Within G0W0@ωB97X-D3(BJ)//ωB97X-D3(BJ), gaseous In(MeCp)Me (name: methyl(methylcyclopentadienyl)indium) (remark: not checked against measurements) is found to have an EB of occupied level 25 (numbered from the HOMO, degenerate levels grouped) of 26.6 eV.